PBEsol predicts that SrFe2P4O14 (P-1, #2) ((001) in-plane biaxial strain of +3%) (remark: not the ground state) has a hole effective mass (harmonic mean over directions) of 1.637 m_0, a highest spin magnetic moment among all atomic sites of 4.068 μ_B and a half-trace of the in-plane stress tensor (compression negative) of 4.309 GPa.
PBEsol predicts that ScAl2B5P8 (Cm, #8) has a hole effective mass (harmonic mean over directions) of 0.423 m_0.